Q: What does r2SCAN+rVV10 give for monoclinic RhBi2?
A: The density is 11.81 g/cm³, the energy above competing phases is -49 meV/atom, the cohesive energy is 3.87 eV/atom and the states at Fermi level is 0.16 per eV per atom.
In the lab, it shows a density of 11.94 g/cm³ (α, X-ray).

Q: What does r²SCAN give for copper silver silicide (Cu72AgSi23) (P-6m2)?
A: The energy of formation is -0.05 eV/atom.